First-principles data

rev-vdW-DF2 run on HCO on Mo(321) with preadsorbed ethylbenzene (1.2 molecules/nm²), 1.67 nm² cell, PhEt: ethylbenzene finished: net Bader charge on the adsorbate = -1.20 e, work function change on adsorption = 0.15 eV, highest harmonic wavenumber of the adsorbate = 2930 cm-1
rev-vdW-DF2 run on Cl adatom on Si-terminated Mo3Si(110) at an Si precoverage of 5.9 nm⁻², surface cell area 1.35 nm² finished: net Bader charge on the adsorbate = -0.73 e, work function change on adsorption = 0.28 eV, highest harmonic wavenumber of the adsorbate = 304 cm-1
r²SCAN+rVV10 run on SiMe3Cl adsorbed on bare 4H-SiC(11-20), associative (non-dissociative) adsorption at 0.93 nm⁻² (remark: at best metastable, as a reacted form is lower in r2SCAN+rVV10) finished: net Bader charge on the adsorbate = 0.01 e, vacuum level shift on adsorption = -1.41 eV
rev-vdW-DF2 run on BH2* on hfac-precovered Ir(111) (1.9 hfac/nm²), 1.61 nm² cell, hfac: hexafluoroacetylacetonate finished: net Bader charge on the adsorbate = 0.22 e, work function change on adsorption = -0.07 eV, highest harmonic wavenumber of the adsorbate = 1818 cm-1
rev-vdW-DF2 run on Al(N(CH3)2)(Me-amd) adsorbed on Al/Ru-terminated RuAl(110), Me-amd: N,N'-dimethylacetamidinate finished: net Bader charge on the adsorbate = 0.69 e, work function change on adsorption (one adsorbate per 1.77 nm²) = -0.94 eV, highest harmonic wavenumber of the adsorbate = 3057 cm-1
rev-vdW-DF2 run on F-precovered Rh(111) (9.9 F per nm²) with adsorbed COOH, surface cell area 1.01 nm² finished: net Bader charge on the adsorbate = 0.05 e, work function change on adsorption = -0.11 eV, highest harmonic wavenumber of the adsorbate = 2491 cm-1
r²SCAN+rVV10 run on WCl5 on the Si0.5Ge0.5(100) surface bearing OH on Si and H on Ge of every dimer in the alternate-side configuration, associative (non-dissociative) adsorption at 0.82 nm⁻² (remark: the gap nearly closes, so it's sensitive to the cell and method; one random arrangement of the alloy) finished: net Bader charge on the adsorbate = -0.18 e, vacuum level shift on adsorption = 0.81 eV, magnitude of the adsorbate's Hirshfeld spin moment = 1.00 μB
r²SCAN+rVV10 run on HCOOH adsorbed on fluorinated anatase TiO2(101), with 5.2 terminal F and 5.2 bridging F per nm², coverage 0.86 per nm², intact finished: net Bader charge on the adsorbate = 0.11 e, vacuum level shift on adsorption = -0.72 eV
rev-vdW-DF2 run on SiH3SiHSiH3 adsorbed on Si-terminated CoSi2(111) precovered with 4.0 (Cp) per nm², surface cell area 1.49 nm² (remark: a bond is so stretched that an adsorbate may be little more than its pieces; the layer rearranges into a higher form than its reference, and a lower one may exist; the layer has a lower arrangement that the search missed) finished: net Bader charge on the adsorbate = -0.05 e, work function change on adsorption = 0.13 eV, highest harmonic wavenumber of the adsorbate = 2231 cm-1
rev-vdW-DF2 run on Al(C2H5)3 adsorbed on the Al/Ni-terminated (110) surface of NiAl precovered with 1.2 iPr-amd per nm², 1.64 nm² cell, iPr-amd: N,N'-diisopropylacetamidinate (remark: the layer rearranges into a higher form than its reference, and a lower one may exist) finished: net Bader charge on the adsorbate = 0.06 e, work function change on adsorption = 0.08 eV, highest harmonic wavenumber of the adsorbate = 2979 cm-1
rev-vdW-DF2 run on SiICH3 on the Si/Ti-terminated C54 TiSi2(131) surface (a < b < c setting) finished: net Bader charge on the adsorbate = -0.33 e, work function change on adsorption (one adsorbate per 1.11 nm²) = 0.00 eV, highest harmonic wavenumber of the adsorbate = 3029 cm-1
rev-vdW-DF2 run on H adatom on Ru(10-15) precovered with 17.7 Si atoms per nm², surface cell area 1.35 nm² (remark: the surface itself rearranges; the layer rearranges into a lower form than its reference; the layer is metastable) finished: net Bader charge on the adsorbate = -0.62 e, work function change on adsorption = -0.02 eV, highest harmonic wavenumber of the adsorbate = 2056 cm-1
rev-vdW-DF2 run on CH3 adsorbed on Al-terminated θ-CuAl2(001) precovered with 1.1 iPr-amd per nm², 1.83 nm² cell, iPr-amd: N,N'-diisopropylacetamidinate finished: net Bader charge on the adsorbate = -0.75 e, work function change on adsorption = 0.09 eV, highest harmonic wavenumber of the adsorbate = 2989 cm-1
rev-vdW-DF2 run on SiCl4 adsorbed on Co/Si-terminated CoSi(100) precovered with 6.8 Cl per nm², 1.17 nm² cell finished: net Bader charge on the adsorbate = 0.00 e, work function change on adsorption = -0.08 eV, highest harmonic wavenumber of the adsorbate = 594 cm-1
rev-vdW-DF2 run on SiH2Cl2 adsorbed on Si-terminated TaSi2(10-12) precovered with 9.2 Cl per nm², 1.53 nm² cell (remark: the surface itself rearranges; the layer rearranges into a lower form than its reference; it may split as it lands; may include a further rebuilding of the surface; the layer is metastable) finished: net Bader charge on the adsorbate = 0.00 e, work function change on adsorption = 0.01 eV, highest harmonic wavenumber of the adsorbate = 2227 cm-1
r²SCAN+rVV10 run on SiH2Cl2 on chlorinated α-Al2O3(0001) exposing 5.1 terminal Cl and 5.1 bridging OH per 100 Å², associative (non-dissociative) adsorption at 0.73 nm⁻² finished: net Bader charge on the adsorbate = 0.00 e, vacuum level shift on adsorption = -0.20 eV